tetragonal AuBe$_3$Os$_2$ (No. 123) by r2SCAN meta-GGA -> E$_f$ -0.1 eV/atom
triclinic AgSb$_2$F$_{12}$ (silver(II) hexafluoroantimonate) (No. 2) by r2SCAN meta-GGA -> E$_f$ -2.2 eV/atom
tetragonal N$_5$Ta$_4$ (No. 87) by r²SCAN+rVV10 -> E$_f$ -1.3 eV/atom
CuGaBr4 (P-42c) by r²SCAN+rVV10 -> E$_f$ -0.8 eV/atom
ZnAs2 (P21/c) by r2SCAN meta-GGA -> E$_f$ -0.2 eV/atom [experiment: formation enthalpy = -7.6 kcal/mol, or -0.11 eV/atom (298 K)]
Heusler Cu$_2$InTi by r2SCAN meta-GGA -> E$_f$ -0.2 eV/atom
AuAsO4 (C2/c) by r2SCAN meta-GGA -> E$_f$ -0.8 eV/atom
monoclinic CaClMnO$_2$ (No. 12) by r2SCAN meta-GGA -> E$_f$ -2.6 eV/atom
rooseveltite (bismuth arsenate) by r2SCAN meta-GGA -> E$_f$ -1.4 eV/atom [experiment: BiAsO4 (phase not stated): formation enthalpy = -795.21 kJ/mol (298.15 K)]
tetragonal F$_6$Mg$_2$V (No. 136) by r²SCAN+U -> E$_f$ -3.6 eV/atom
tetragonal GeNbO$_4$ (No. 141) by r2SCAN meta-GGA -> E$_f$ -2.2 eV/atom
orthorhombic CoScSi (No. 62) by r2SCAN meta-GGA -> E$_f$ -0.8 eV/atom